First-principles data

compound & case & method & remark & result \\
\hline
two H sitting in one O vacancy of amorphous In-Ga-Zn oxide having In:Ga:Zn = 4:1:1 & mean over sites, Fermi level at the conduction band minimum, against ½O2 and ½H2 & HISS & a learned potential made the glass; not checked against measurements & formation energy (charge +2) 2.91 eV; formation energy (charge 0) 4.05 eV \\
adsorbed CH$_3$C(CH$_2$)(CH$_3$)N on Si-terminated Mo$_5$Si$_3$(110) & - & rev-vdW-DF2 & this method missed its lab check & formation energy (against CH4(g), NH3(g) and H2(g)) 2.02 eV \\
O vacancy in amorphous Ga–Zn–O with a cation ratio Ga:Zn of 1:5 & mean over sites, Fermi level at the conduction band minimum, against ½O2 & HSE06 (relaxed in HSE06) & a learned potential made the glass; not checked against measurements & formation energy (charge +2) 4.21 eV; formation energy (charge 0) 3.43 eV \\
CHCCHCHCC* on Si-terminated IrSi(011) (setting with b < a < c) & - & RPBE//rev-vdW-DF2 & the same calculation in rev-vdW-DF2 missed its lab check & formation energy (against CH4(g) and H2(g)) 10.31 eV \\
fluorine-on-oxygen substitutional defect in InGaZnO$_4$ (amorphous) & at an O site originally bonded to Zn at 1.97 Å, In at 2.06 Å, In at 2.20 Å, In at 2.21 Å, Fermi level at the conduction band minimum, against ½F2 and ½O2 & HSE06 (relaxed in HSE06) & a learned potential made the glass; not checked against measurements; one site in one model; the ion has left its site, so it's more like an interstitial near a neutral vacancy & formation energy (charge -1) -0.44 eV \\
substitutional fluorine impurity (F_O) in an amorphous oxide of In and Ga in the atomic ratio 3:1 & at an O site originally bonded to Ga at 1.93 Å, In at 2.14 Å, In at 2.16 Å, In at 2.27 Å, Fermi level at the conduction band minimum, against ½F2 and ½O2 & r2SCAN & a learned potential made the glass; not checked against measurements; one site in one model & formation energy (charge +1) -0.99 eV \\
peroxide center from intrinsic hole trapping (q = +2) in amorphous indium-gallium-zinc oxide with a metal atom ratio of 10:1:1 & on atoms within a few Å of an O site at the top of the valence band, originally bonded to Ga at 1.90 Å, Zn at 2.07 Å, In at 2.20 Å, In at 2.27 Å, Fermi level at the conduction band minimum, against the perfect film & DD-PBE0 & a learned potential made the glass; not checked against measurements, and a related check on crystals missed; one site in one model & formation energy (charge +2) 2.47 eV \\
substitutional F at the O site in a-InGaZnO with In:Ga:Zn = 3:1:2 & at an O site originally bonded to In at 2.08 Å, In at 2.16 Å, In at 2.20 Å, In at 2.28 Å, Fermi level at the conduction band minimum, against ½F2 and ½O2 & r2SCAN & a learned potential made the glass; not checked against measurements; one site in one model & formation energy (charge +1) -0.81 eV \\